DFT results

WC gives Li2SrTe2 (P-3m1, trigonal) a mean electron effective mass of 0.61 m_e. DFT (PBEsol) gives CaAuF5 (P-1) (remark: doubtful) a mean electron effective mass of 3.70 m_e.